First-principles data

PBEsol run on HfS3, isolated sheet finished: directional harmonic mean hole mass ⟨1/m_h*⟩⁻¹ = 0.445 mₑ